Calculated properties

PET-OMat-S (machine-learned potential) gives Pd$_{2}$Ni$_{5}$ in C2/m a bulk modulus B$_{0}$ of 187 GPa.
MACE-MPA-0 (machine-learned potential) predicts that Hg2Mg5ZnS4Se4 in Imm2 has a bulk modulus B$_{0}$ of 49 GPa.
PBEsol predicts that TiHf$_{2}$NbC$_{4}$ in C2/m has a bulk modulus B$_{0}$ of 271 GPa.
PBE gives In$_{2}$GaPAs$_{2}$ in Imm2 a bulk modulus B$_{0}$ of 55 GPa.
SevenNet-l3i5 (machine-learned potential) gives Mg$_{2}$SnZnO$_{4}$ in Cmmm a bulk modulus B$_{0}$ of 139 GPa.
PET-OMat-S (machine-learned potential) gives TiSnP$_{2}$N$_{6}$ in Imm2 a bulk modulus B$_{0}$ of 165 GPa.
MACE-MPA-0+D3(BJ) (machine-learned potential) gives Cd$_{2}$Zn$_{5}$O$_{7}$ in R3m a bulk modulus B$_{0}$ of 118 GPa.
SevenNet-0 (machine-learned potential) gives AgCuCl2 in P3m1 a bulk modulus B$_{0}$ of 43 GPa.
PET-OMAD-S (machine-learned potential) predicts that Mg14SiGeN12 in I222 has a bulk modulus B$_{0}$ of 119 GPa.
Stillinger-Weber (force field) gives CdZn$_{3}$S$_{2}$Se$_{2}$ in P3m1 a bulk modulus B$_{0}$ of 74 GPa.
PBEsol predicts that Al5P2As3 in I-4m2 has a bulk modulus B$_{0}$ of 78 GPa.
MACE-MPA-0 (machine-learned potential) predicts that Li$_{2}$Sr$_{2}$CTe in Pmn2$_{1}$ (remark: doubtful: it relaxed to a cell whose proportions differ from the given one's by over 8%) has a bulk modulus B$_{0}$ of 30 GPa.